Computed values

With DFT-PBEsol, we obtain for Al2NP (Pmc21) a formation enthalpy of -0.9 eV/atom.
Calculations on Y4BNS2 (P2/m) with hybrid DFT (HSE06) yield a volume of 19 A^3/atom.